Calculated properties

Calculations on a nitrogen dangling bond with three Ga neighbours plus an added F atom, near the interface of SiO2 grown on the polar faces of Al0.25Ga0.75N (1.1 Å inside Al0.25Ga0.75N from interface 2, SiO2/Al0.25Ga0.75N on the (000-1) N face) with HISS (remark: one site in one model; a lower structure may be missing; the passivant also bonds to other atoms; a nearby site is lower; a lower state of another sort isn't counted; the same calculation in HSE06 missed its lab check) yield a thermodynamic charge transition level ε(+1/0) referenced to the Al0.25Ga0.75N valence band maximum of 0.10 eV.

With r2SCAN meta-GGA, we obtain for the Ga_Si substitutional defect near the Si3N4/Al0.25Ga0.75N interface, polar-face model (5.0 Å into the amorphous Si3N4 from interface 2, the N face, (000-1), of Al0.25Ga0.75N against Si3N4, at a site bonded to 4 N) (remark: one site in one model; the same calculation in HSE06 missed its lab check) a thermodynamic charge transition level ε(0/-1) referenced to the Al0.25Ga0.75N valence band maximum of 1.82 eV.

Calculations on interstitial O near the interface of Al2O3 on Al0.25Ga0.75N(0001) (5.9 Å into the Al0.25Ga0.75N from interface 1, the Ga face, (0001), of Al0.25Ga0.75N against Al2O3, bonded to 1 Al + 3 Ga at charge +2, bonded to 1 Al + 2 Ga at charge -2) with HSE06 hybrid DFT (remark: one site in one model; includes a wider rearrangement of the stack; the defect moves or rebonds away from this site; this method missed its lab check) yield a thermodynamic charge transition level ε(+2/0) referenced to the Al0.25Ga0.75N valence band maximum of 1.59 eV, an E_CBM(Al0.25Ga0.75N) − ε(+2/0) of 2.12 eV, an ε(+2/0) − E_VBM, a-Al2O3 of 1.80 eV and a (+2/0) charge transition level below the CBM of amorphous Al2O3 of 3.64 eV.